DFT results

We ran PET-OMAD-S (machine-learned potential) on WMoAl2(110) surface (P4mm, No. 99) (slab thickness = 4.6 Å) and found that its surface energy is 2.1 J m⁻².
When In2TeMoO8(010) surface (Cmmm, No. 65) (slab thickness = 3.5 Å) is calculated with DFT (PBEsol), the surface energy is 0.7 J m⁻².
We ran r2SCAN meta-GGA on the (11-20) surface of KLiMnCl6 (P312) (9.3 Å film) (remark: doubtful: the cell's symmetry or starting geometry may have kept it from a lower structure) and found that its surface energy is 0.3 J m⁻².
We ran DFT-LDA on LaTeO4F(010) surface (C2/m, No. 12) (slab thickness = 7.6 Å) (remark: doubtful: it includes the strain energy of another functional's geometry) and found that its surface energy is 0.4 J m⁻².
When the (110) surface of Zr5Ru4Ni (P4/mmm) (6.8 Å film) is calculated with MACE-MPA-0 (machine-learned potential), the surface energy is 1.8 J m⁻².
We ran HISS on Co3Pd(100) surface (I4/mmm, No. 139) (slab thickness = 5.4 Å) (remark: doubtful: it includes the strain energy of another functional's geometry) and found that its surface energy is 1.1 J m⁻².
When the (001) surface of Ta6Mo5Co (Immm) (20.2 Å film) is calculated with optPBE-vdW (remark: doubtful: it includes the strain energy of another functional's geometry), the surface energy is 2.9 J m⁻².
We ran DFT-LDA on NbVB(100) surface (I4/mmm, No. 139) (slab thickness = 9.9 Å) (remark: doubtful: it includes the strain energy of another functional's geometry) and found that its surface energy is 3.7 J m⁻².
When Hf6Zn7(10-11) surface (R-3m, No. 166) (slab thickness = 13.3 Å) is calculated with r2SCAN+rVV10 (remark: doubtful: it includes the strain energy of another functional's geometry), the surface energy is 2.2 J m⁻².
When RhZn2Al6(10-10) surface (P-62m, No. 189) (slab thickness = 6.1 Å) is calculated with DFT-LDA (remark: doubtful: it includes the strain energy of another functional's geometry), the surface energy is 1.3 J m⁻².
When the (110) surface of TiVCrMn (P4mm) (6.1 Å film) is calculated with vdW-DF2 (remark: doubtful: it includes the strain energy of another functional's geometry), the surface energy is 2.1 J m⁻².
We ran DFT (PBEsol) on AgCl(100) surface (P4_2/mnm, No. 136) (slab thickness = 3.5 Å) and found that its surface energy is 0.1 J m⁻².